thorium disilicide (112) (I41/amd, #141) by GGA-PBE → work function 3.82 eV
Ba2Li2Ge3 (Cmcm, #63) by GGA-PBE → average volume per atom 26.5 Å³/atom
SrTe3O8 (P42/m, #84) by r²SCAN → E_f -1.53 eV atom⁻¹
tetragonal yttrium oxide chloride (P4/nmm, #129) by r²SCAN → density ρ 4.59 g/cm3, E_hull (compound itself excluded from the hull) 17 meV/atom, atomisation energy per atom 6.18 eV atom⁻¹
WS2 grown in a hydrogen ambient (10^−3.5 bar, 1000 °C, anion share 0.75) with Nb at a doping level of 10^20.6 cm⁻³ and given a post-growth anneal at 425 °C by r2SCAN (remark: hydrogen from H2 or its compound with the anion, whichever gives it the lower chemical potential) → base-10 logarithm of the hole concentration per cm³ 20.60, supersaturation of the dopant -0.130 eV
RuCaSiH (P4/nmm, #129) by r2SCAN+rVV10 → net magnetic moment μ 0.00 μB per atom
NbYN2 (Cm, #8) by GGA-PBE → density ρ 7.00 g/cm3, E_hull (compound itself excluded from the hull) 48 meV/atom, atomisation energy per atom 6.80 eV atom⁻¹, D(EF) 0.12 per eV per atom
tantalum dioxide chloride (Cmcm, #63) by r2SCAN+rVV10 → self-trapped hole level depth 1.68 eV, STH binding energy 0.66 eV